* WMnCoGa [I4/mmm]: r²SCAN (remark: doubtful: the cell and its end members may not have kept one structure) mixing enthalpy with respect to P4/mmm WCo₂Ga and P4/mmm WMn₂Ga 103.1 meV/atom